Simulation summary

Calculations on Ga3Al2P4Bi (No. 160) with PBEsol yield a density of states within about 0.2 eV of the Fermi level of 0.130 states/eV per atom.
Calculations on Pd2CoTi2Si4 (No. 164) with LDA yield a density of states within about 0.2 eV of the Fermi level of 0.580 states/eV per atom.
With r2SCAN+SOC, we obtain for ZrRbBr3 (No. 194) a density of states within about 0.2 eV of the Fermi level of 0.498 states/eV per atom.
Calculations on Fe2MnSi (No. 225) (-1.5% biaxial strain parallel to (001)) with r2SCAN yield a density of states within about 0.2 eV of the Fermi level of 0.679 states/eV per atom, a mean Fermi velocity of 1.664 10⁵ m/s, a spin polarisation near the Fermi level of 98.37 %, a largest spin moment on one atom of 2.752 μB and a mean in-plane stress, positive in tension of -1.374 GPa.